{"formula": "Si(100)-(2×1), with one H on each dimer atom, after adding 2.5 HCl per nm²", "case": "one impact of a neutral 25 eV Ar atom, 0 K slab, normal-incidence trajectory whose line lies 0.89 Å from H 0.8 Å under the top and 0.40 Å from Si 2.1 Å under the top", "xc": "r2SCAN molecular dynamics", "remark": "one trajectory, not a mean", "peak recoil kinetic energy of any single Cl atom in the slab [eV]": 0.41}